First-principles data

At the r²SCAN level, BNi3YZn [P6/mmm, #191] shows an electric field gradient (EFG) V_zz at zinc nuclei of -5.36 ×10²¹ V/m², a η_Q(Zn) of 0.00, a magnitude of C_Q(Zn) of 15.8 MHz, a highest-frequency Zn NQR line of 4.74 MHz, an electric field gradient (EFG) V_zz at boron nuclei of -0.23 ×10²¹ V/m² and a η_Q(B) of 0.00.